First-principles data

DFT (LDA) predicts that PbSn2ZnTe4 (No. 12) has a computed band gap of 0.00 eV.